First-principles data

Q: What does r²SCAN give for Ti on the Al site at the coincidence interface between Al3Sc(111) and N-terminated TaN(0001) in the WC structure (substituting on the most open Al site, one solute atom per 0.87 nm², matched at 1:4 surface cells, rotated by 0°, TaN strained by -1.6% and -1.6%) (remark: not checked against measurements; an idealized interface, with no sites tried inside the TaN; a lower, rearranged form isn't counted)?
A: The segregation energy from a substitutional site in bulk Al3Sc (negative if bound) is -0.06 eV.

Q: What does RPBE give for Ni_Al at the Σ5 (310)[001] STGB in L1₂ Al3Sc (one solute atom per 1.06 nm²) (remark: not checked against measurements)?
A: The segregation energy from a substitutional site in bulk Al3Sc (negative if bound) (most stable site) is -0.98 eV.

Q: What does RPBE give for Ni substituting for Sc at the coincidence interface of Al3Sc(111) with Ti(0001) (one solute atom per 0.87 nm², matched at 1:4 surface cells, rotated by 0°, Ti strained by -1.6% and -1.6%) (remark: not checked against measurements; an idealized interface, with no sites tried inside the Ti)?
A: The segregation energy from a substitutional site in bulk Al3Sc (negative if bound) (most stable site) is -0.89 eV.

Task: estimate the RPBE result for Sc-site Co at the commensurate Al3Sc(111)/TiN(111) heterointerface, Ti-terminated on the TiN side (one solute atom per 0.87 nm², matched at 1:4 surface cells, rotated by 0°, TiN strained by -3.4% and -3.4%) (remark: not checked against measurements; an idealized interface, with no sites tried inside the TiN).
Answer: segregation energy from a substitutional site in bulk Al3Sc (negative if bound) (most stable site) -0.84 eV